Computed values

ordered Sn0.125Ge0.125Si0.75 (space group R3, #146); PET-OMat-S (machine-learned potential); volume 20 Å³ per atom
LaZnAl (space group Ima2, #46); DFT-HSE06; computed band-gap energy 0.0 eV
Lu3NbN4 (space group Cmmm, #65), with the lattice vectors of Sc3NbN4; DFT-PBEsol; λ_e-ph 0.525; electronic MFP λ_e (T = 300 K) 9.542 nm
ordered Cs0.5Na0.5AgTe (space group P-3m1, #164); DFT-r2SCAN; volume 31 Å³ per atom